Simulation summary

crystal, space group, case, theory, remark, result
cubic intermetallic Pd7Au, Fm-3m, point defect B_i, r2SCAN meta-GGA, in a cell of 16 atoms, interstitial boron binding energy 1.26 eV; relaxation volume of one B interstitial 8.2 Å3
cubic intermetallic Ca3Pd12Ag, Im-3m, point defect B_i, r2SCAN meta-GGA, -, interstitial boron binding energy 2.19 eV; relaxation volume of one B interstitial 7.1 Å3; total magnetic moment of the cell with one extra B atom relative to the pristine cell 0.00 μ_B
tetragonal intermetallic Pt5Hg3, P4/mmm, point defect B_i, r2SCAN meta-GGA, -, interstitial boron binding energy 1.74 eV; relaxation volume of one B interstitial 9.1 Å3
tetragonal intermetallic Tm3MgPt12, P4/mmm, point defect B_i, r2SCAN meta-GGA, 4f moments left out, interstitial boron binding energy 1.46 eV; relaxation volume of one B interstitial 9.1 Å3; total magnetic moment of the cell with one extra B atom relative to the pristine cell 0.00 μ_B
SrPd4Al, P4/mmm, interstitial B, r2SCAN meta-GGA, -, interstitial boron binding energy 2.17 eV; relaxation volume of one B interstitial 3.9 Å3; total magnetic moment of the cell with one extra B atom relative to the pristine cell 0.00 μ_B
rhombohedral intermetallic Y4Rh3Pt9, R-3m, point defect B_i, r2SCAN meta-GGA, -, interstitial boron binding energy -0.33 eV; relaxation volume of one B interstitial 15.4 Å3; total magnetic moment of the cell with one extra B atom relative to the pristine cell 0.00 μ_B